Simulation summary

[r2SCAN meta-GGA] ScSe [P-6m2], (11-20) surface, 9.0 Å film: WF = 3.26 eV
[r2SCAN+SOC] TlHf2C MAX phase(10-10) surface, film thickness 14.3 Å: electronic DOS in a window of about ±0.2 eV centered on the Fermi energy = 0.457 states/eV per atom
[HSE06 hybrid DFT] PdAu6Cu [P4/mmm], neutral Cu-on-Pd antisite, 32-atom cell: electronic DOS in a window of about ±0.4 eV centered on the Fermi energy = 0.243 states/eV per atom
[HSE06 hybrid DFT] intermetallic CoNi5(101) surface [#123], film thickness 11.9 Å (remark: doubtful: it includes the strain energy of another functional's geometry): surface formation energy = 1.32 J m-2
[HISS] intermetallic LaRhSn5 [#123], neutral antisite rhodium on the lanthanum sublattice, cell size N_atoms = 28: electronic DOS in a window of about ±0.4 eV centered on the Fermi energy = 0.339 states/eV per atom
[r2SCAN+D3(BJ)-ATM] copper tantalum oxide CuTa2O6 [#44], (100) surface, film thickness 8.5 Å (remark: doubtful: it includes the strain energy of another functional's geometry): surface formation energy = 1.28 J m-2
[rVV10] CuRuBr6 [C2/m], sheet, 1 layer: ionization energy = 6.20 eV
[r2SCAN meta-GGA] 5H-AlCaSi, substitutional germanium on the silicon site (site 3 of 3), 1/20 substitution: energy of substitution = -0.27 eV
[r2SCAN meta-GGA] magnesium cadmium telluride MgCd5Te6 [#3], substitutional phosphorus on the tellurium site (next to 4 Cd), 1/12 substitution: unit cell dimension a = 6.487 Å, cell parameter along the b axis = 6.488 Å, lattice constant c = 10.23 Å, average nearest-neighbor distance at the 4-coordinate dopant site = 2.519 Å, atomic volume change ΔΩ/Ω0 = -2.862 %
[r2SCAN+rVV10] calcium ruthenium iron phosphide CaRuFeP2 [#119], substitutional selenium on the phosphorus site, 1/10 substitution: energy of substitution = 1.21 eV
[PET-OMat-S (machine-learned potential)] ordered InP0.5As0.25Sb0.25 [#82], substitutional selenium on the arsenic site, 1/5 substitution: energy of substitution = -0.55 eV
[r2SCAN meta-GGA] copper platinum antimonide CuPtSb [#216], (110) surface, film thickness 12.9 Å: mean nearest-neighbor separation = 2.591 Å, vertical distance between the film's topmost and bottommost nuclei = 11.17 Å, minimum interatomic distance = 2.552 Å